1. Sr4HgPb2 (R-3m): DFT (r2SCAN) B0 28 GPa
2. Sc4IrCo (P4/mmm): MACE-MPA-0 (machine-learned potential) (remark: without LO-TO splitting) highest phonon wavenumber at q = 0 (without LO–TO splitting) 230 cm^-1
3. Ca2ZnSO6 (R-3): DFT (LDA) (remark: doubtful: it includes the strain energy of another functional's geometry) heat of formation -2.29 eV/atom
4. PdCu2Ag (P4/mmm): DFT (PBEsol) c13 151.6 GPa, c33 175.0 GPa, c44 89.18 GPa, Hill-averaged Poisson ratio 0.359, longitudinal sound speed in the polycrystalline material 4.670 km s⁻¹, transverse wave speed cT in a polycrystalline solid 2.191 km s⁻¹